First-principles data

Q: What does HSE06+D3(BJ) give for Hf2ZrSnSe8 [P3m1] (+2.4% shear strain between [11-20] and [0001])?
A: The theoretical band-gap energy is 1.0 eV.

Q: What does HSE06+BSE give for HfSc2O5 [#15] (at the lattice parameters of Lu2HfO5)?
A: The lowest direct exciton binding energy is 0.716 eV, the first bright exciton energy E_X is 5.153 eV and the RI at 589 nm (incl. excitons) is 2.129.